Compound  Symmetry  Theory  Remark  Enthalpy of mixing ΔH_mix from the Pnma end members HgS and HgSe [meV/atom]
ordered HgSe0.75S0.25  No. 6  r²SCAN+D3(BJ)  doubtful: the cell and its end members may not have kept one structure  3.524